tetragonal MoGd₂O₆ [I4₁/acd, tetragonal] was studied in derived from Berry phases for the Born charges (r2SCAN+U), where its largest principal Born charge of Mo equals 5.29 e.